Computed values

formula, symmetry, system, theory, result
LuYO2(O2), Cm, -, r²SCAN, theoretical VBM–CBM gap 4.37 eV
Pd5Ni, P4/mmm, "(001)-oriented surface, terminated by Pd over Pd, Pd, Pd and Ni", r²SCAN, electron work function 5.07 eV
Sn2ZnCa4, R-3m, "(0001)-oriented surface, terminated by Ca over Sn", r²SCAN, change in distance of the outermost Ca atoms from the slab midplane on relaxation -0.10 Å
FeZr6Te2, P-62m, -, r²SCAN, volume per atom 21.4 Å^3/atom
DyNaSe2, R-3m, "F_Se, at the chemical potential limit most favorable to the defect", r2SCAN+rVV10 with HSE06 band edges, formation energy in the +1 charge state with the Fermi level at the valence band maximum -1.36 eV; formation energy in the 0 charge state with the Fermi level at the valence band maximum 1.22 eV
m-hafnia, -, La_Hf-H_i complex, PBE0, pairing energy (isolated defects minus complex) for La_Hf^{×} + H_i^{•} → (La_Hf–H_i)^{•} 0.20 eV; pairing energy (isolated defects minus complex) for La_Hf′ + H_i^{•} → (La_Hf–H_i)^{×} 0.43 eV; pairing energy (isolated defects minus complex) for La_Hf′ + H_i′ → (La_Hf–H_i)′′ 0.18 eV
Sn3Co2Te3, R-3, "(11-20)-oriented surface, terminated by half a plane of Te over Sn3Te2 and, on the other side, terminated by half a plane of Te over 2 Sn", r²SCAN, average surface energy 0.92 J m⁻²; mean direction-averaged surface stress (tensile positive) 0.1 N/m
Ga2Ca5As6, Pbam, "Sn_As, 4h site at (0.02, 0.41, 0.5), under the most favorable growth conditions for the defect", r2SCAN with HSE06 band edges, energy of defect formation with the Fermi level at the gap centre 1.01 eV